Calculated properties

Within r2SCAN+U, chromium(II) fluoride in No. 14 (calculated at 300 K) is found to have a median mean free path (MFP) of heat-conducting phonons of 7.3 nm, a median phonon group velocity (heat-carrying modes) of 2.6 km s⁻¹ and a median relaxation time of heat-carrying phonons of 2.7 ps.

lithium hexafluoroplatinate(IV) in No. 136 (calculated at 300 K) was studied in r2SCAN meta-GGA, where its median mean free path (MFP) of heat-conducting phonons equals 15 nm, its median phonon group velocity (heat-carrying modes) equals 2.2 km s⁻¹ and its median relaxation time of heat-carrying phonons equals 5.7 ps.

Within r2SCAN+U, orthorhombic chromium vanadate in No. 63 (calculated at 600 K) is found to have a median mean free path (MFP) of heat-conducting phonons of 28 nm, a median phonon group velocity (heat-carrying modes) of 3.6 km s⁻¹ and a median relaxation time of heat-carrying phonons of 7.0 ps.

WScN3 in No. 11 (calculated at 300 K) was studied in r2SCAN meta-GGA, where its median mean free path (MFP) of heat-conducting phonons equals 42 nm, its median phonon group velocity (heat-carrying modes) equals 3.0 km s⁻¹ and its median relaxation time of heat-carrying phonons equals 14 ps.

PaYSe4 in No. 12 (calculated at 300 K) was studied in r2SCAN+rVV10, where its median mean free path (MFP) of heat-conducting phonons equals 61 nm, its median phonon group velocity (heat-carrying modes) equals 2.1 km s⁻¹ and its median relaxation time of heat-carrying phonons equals 26 ps.

Within r2SCAN+rVV10, PtP2S6 in R3 (at 600 K) is found to have a median mean free path (MFP) of heat-conducting phonons of 59 nm, a median phonon group velocity (heat-carrying modes) of 3.1 km s⁻¹ and a median relaxation time of heat-carrying phonons of 17 ps.

Within r2SCAN meta-GGA, rhombohedral LAO in No. 167 (calculated at 300 K) is found to have a median mean free path (MFP) of heat-conducting phonons of 4.1 nm, a median phonon group velocity (heat-carrying modes) of 3.7 km s⁻¹ and a median relaxation time of heat-carrying phonons of 1.1 ps.

orthorhombic strontium bismuth niobate (calculated at 300 K) was studied in r2SCAN meta-GGA, where its median mean free path (MFP) of heat-conducting phonons equals 1.1 nm, its median phonon group velocity (heat-carrying modes) equals 1.7 km s⁻¹ and its median relaxation time of heat-carrying phonons equals 0.89 ps.

Within r2SCAN meta-GGA, copper titanate in No. 2 (calculated at 600 K) is found to have a median mean free path (MFP) of heat-conducting phonons of 20 nm, a median phonon group velocity (heat-carrying modes) of 3.7 km s⁻¹ and a median relaxation time of heat-carrying phonons of 4.5 ps.

FeO in C2/c (at 600 K) was studied in r2SCAN+U, where its median mean free path (MFP) of heat-conducting phonons equals 7.2 nm, its median phonon group velocity (heat-carrying modes) equals 3.0 km s⁻¹ and its median relaxation time of heat-carrying phonons equals 2.0 ps.

Within r2SCAN+U, MoCrO3 in No. 148 (calculated at 600 K) is found to have a median mean free path (MFP) of heat-conducting phonons of 53 nm, a median phonon group velocity (heat-carrying modes) of 3.8 km s⁻¹ and a median relaxation time of heat-carrying phonons of 12 ps.

Within r2SCAN+U, cobalt metaphosphate in No. 15 (calculated at 600 K) is found to have a median mean free path (MFP) of heat-conducting phonons of 3.2 nm, a median phonon group velocity (heat-carrying modes) of 3.2 km s⁻¹ and a median relaxation time of heat-carrying phonons of 1.1 ps.

Ba4In2Te2S5 in P4/mbm (at 600 K) was studied in r2SCAN+rVV10, where its median mean free path (MFP) of heat-conducting phonons equals 15 nm, its median phonon group velocity (heat-carrying modes) equals 1.9 km s⁻¹ and its median relaxation time of heat-carrying phonons equals 6.7 ps.

Within r2SCAN+U, TiMnTeO6 in No. 163 (calculated at 300 K) is found to have a median mean free path (MFP) of heat-conducting phonons of 23 nm, a median phonon group velocity (heat-carrying modes) of 3.2 km s⁻¹ and a median relaxation time of heat-carrying phonons of 7.5 ps.

Within r2SCAN meta-GGA, EuLa2S4 in No. 122 (calculated at 300 K) is found to have a median mean free path (MFP) of heat-conducting phonons of 35 nm, a median phonon group velocity (heat-carrying modes) of 2.3 km s⁻¹ and a median relaxation time of heat-carrying phonons of 14 ps.

ZrMnS3 in No. 11 (calculated at 600 K) was studied in r2SCAN meta-GGA, where its median mean free path (MFP) of heat-conducting phonons equals 12 nm, its median phonon group velocity (heat-carrying modes) equals 3.0 km s⁻¹ and its median relaxation time of heat-carrying phonons equals 3.6 ps.

Within r2SCAN meta-GGA, zinc-blende GeSi in F-43m (at 600 K) is found to have a median mean free path (MFP) of heat-conducting phonons of 300 nm, a median phonon group velocity (heat-carrying modes) of 3.5 km s⁻¹ and a median relaxation time of heat-carrying phonons of 75 ps.

CuMgSe2O6 in No. 12 (calculated at 300 K) was studied in r2SCAN meta-GGA, where its median mean free path (MFP) of heat-conducting phonons equals 38 nm, its median phonon group velocity (heat-carrying modes) equals 2.6 km s⁻¹ and its median relaxation time of heat-carrying phonons equals 13 ps.

ZrRhSb in F-43m (at 300 K) was studied in r2SCAN meta-GGA, where its median mean free path (MFP) of heat-conducting phonons equals 63 nm, its median phonon group velocity (heat-carrying modes) equals 2.7 km s⁻¹ and its median relaxation time of heat-carrying phonons equals 18 ps.

Within r2SCAN+U, CrCoSbO6 in No. 102 (calculated at 300 K) is found to have a median mean free path (MFP) of heat-conducting phonons of 64 nm, a median phonon group velocity (heat-carrying modes) of 4.0 km s⁻¹ and a median relaxation time of heat-carrying phonons of 13 ps.

sodium disilicate in No. 14 (calculated at 600 K) was studied in r2SCAN meta-GGA, where its median mean free path (MFP) of heat-conducting phonons equals 7.0 nm, its median phonon group velocity (heat-carrying modes) equals 3.1 km s⁻¹ and its median relaxation time of heat-carrying phonons equals 2.3 ps.

La4K5Si4O16F in No. 82 (calculated at 600 K) was studied in r2SCAN meta-GGA, where its median mean free path (MFP) of heat-conducting phonons equals 8.8 nm, its median phonon group velocity (heat-carrying modes) equals 2.8 km s⁻¹ and its median relaxation time of heat-carrying phonons equals 2.9 ps.

CsBe2(BO3)F2 in R32 (at 300 K) was studied in r2SCAN meta-GGA, where its median mean free path (MFP) of heat-conducting phonons equals 5.3 nm, its median phonon group velocity (heat-carrying modes) equals 3.7 km s⁻¹ and its median relaxation time of heat-carrying phonons equals 1.3 ps.

Mn2In2O7 in Fd-3m (at 300 K) was studied in r2SCAN+U, where its median mean free path (MFP) of heat-conducting phonons equals 20 nm, its median phonon group velocity (heat-carrying modes) equals 3.5 km s⁻¹ and its median relaxation time of heat-carrying phonons equals 4.8 ps.